AlGaNP (Pm) / AM05 / calculated E_LUMO − E_HOMO: 0.000 eV
Al2Ga2PAs2Sb (P2) / HSE06+D3(BJ)-ATM (remark: doubtful: it includes the strain energy of another functional's geometry) / enthalpy of mixing ΔH_mix from the P-42m end members Ga4PAs2Sb and Al4PAs2Sb: 2.088 meV/atom
YOBr (P4/nmm) / DFT (PBE) / calculated band gap: 4.62 eV
ZrNbN2 (P4/mmm) / DFT (PBE) / cell volume per atom: 11.4 Å3/atom
Cd4ZnSe5 (I-4m2) / SevenNet-0 (machine-learned potential) / enthalpy of formation: -0.64 eV/atom
Sn2S3Se (Cm) / PBE+D3(BJ) / mean interlayer distance: 5.872 Å
4H-SiC(10-10) surface, 5.4 Å slab, dangling bonds saturated with H / AM05 / EA: 1.92 eV
MgCdZr2Ni4In2 (Amm2) / r2SCAN meta-GGA (remark: doubtful: the cell and its end members may not have kept one structure) / enthalpy of mixing ΔH_mix from the Cmmm end members MgZrNi2In and CdZrNi2In: -1.250 meV/atom
NaLi2CuTiSe4 (P-42m) / DFT (PBE) / enthalpy of formation: -1.05 eV/atom
NaPd3O4 (Pm-3n), neutral Pd-on-Na antisite, 32-atom cell, from the pure elements / PET-MAD-S 1.6 (machine-learned potential) / ΔE_f: 4.39 eV
HfZrSiGeO8 (Pm) / MACE-MPA-0 (machine-learned potential) / enthalpy of formation: -2.85 eV/atom
GeBiSb3Te7 (P3m1) / rev-vdW-DF2 / length of lattice vector a: 4.324 Å / c: 23.76 Å
Ge3Si3N8 (P-6), C substituting for N (next to 3 Ge), 1 in 16 / DFT (PBE) / length of lattice vector a: 7.941 Å / c: 3.007 Å / ⟨d_NN⟩ (dopant site, 3-fold coordination): 1.904 Å / change in average atomic volume: 1.138 %
As2Sb2SeTe5 (Pm), 2D slab, 2-layer / PBE+D3 (remark: doubtful) / EA: 4.07 eV
In4P2AsSb (Pm), neutral P antisite on the As site (PAs), supercell size: 32 atoms / TPSS / calculated E_LUMO − E_HOMO: 0.020 eV
InAlAsSb (R3m) / DFT (PBE) (remark: doubtful: the gap is so narrow that the bands may be crossed or inverted) / calculated lowest direct band-gap energy E_dir: 0.123 eV
LaZn3O4 (P-43m) / DFT (PBEsol) / enthalpy of formation: -1.75 eV/atom
WMoIn2As2(100) surface (C2/m), 14.0 Å slab / PET-OMat-S (machine-learned potential) / surface energy: 0.35 J m⁻²
L12 Pd3Fe(111) surface (Pm-3m), 11.0 Å slab / DFT (PBEsol) / net magnetization: 1.06 μB/atom
MgHgS2 (R3m), neutral missing S atom (VS) (next to 1 Hg and 3 Mg), supercell size: 28 atoms / DFT (PBEsol) / average outward displacement of the defect's nearest neighbors: -0.202 Å / max. displacement of host atoms: 1.236 Å
ZrHf5C5N (Cm) / PET-MAD-S 1.6 (machine-learned potential) / enthalpy of formation: -1.29 eV/atom
Hg2SeTe (R3m), (11-20) surface, 11.2 Å film / DFT (PBE) (remark: doubtful: it includes the strain energy of another functional's geometry) / surface energy: 0.10 J m⁻²
Mo2S2SeTe (P3m1), As substituting for Se, 1 in 4 / DFT-LDA (remark: doubtful: it includes the strain energy of another functional's geometry) / substitution energy: 1.41 eV
Ba2ZrTiO6 (P4mm), neutral native O interstitial (O_i), relative to the pure elements, supercell of 30 atoms / LAK (remark: doubtful: it includes the strain energy of another functional's geometry) / ΔE_f: 1.75 eV
HfSSe (P-3m1), neutral missing S atom (VS), supercell size: 24 atoms / PBE+D3(BJ) (remark: doubtful: the cell isn't fully relaxed) / calculated E_LUMO − E_HOMO: 0.000 eV
ZrTiH2 (Pmmm), neutral Zr antisite on the Ti site (ZrTi), relative to the pure elements, supercell of 32 atoms / PET-OMat-S (machine-learned potential) / ΔE_f: -0.10 eV
Pb3SnO4 (Pm), 2D slab, 2-layer / DFT-LDA (remark: doubtful) / EA: 3.63 eV
thortveitite-type In2Si2O7, neutral missing Si atom (VSi), supercell size: 33 atoms / DFT (PBE) / average outward displacement of the defect's nearest neighbors: 0.091 Å / max. displacement of host atoms: 0.459 Å
GaSe, As substituting for Se in a sheet, 1 in 18 / DFT (PBE) / substitution energy: 1.65 eV
Cd5STe4 (Cm), substitutional Bi impurity at the Te site (BiTe) (site 1 of 4), 1/12 substitution / DFT (PBE) / substitution energy: 1.84 eV
Li3Cl2I (I4/mmm) / r2SCAN meta-GGA (remark: doubtful) / c: 16.05 Å / ⟨d_NN⟩: 2.508 Å / shortest interatomic distance d_min: 2.380 Å
BiSbTe3 (C2/m), 2D slab, 1L / PBE+D3(BJ) / calculated lowest direct band-gap energy E_dir: 1.075 eV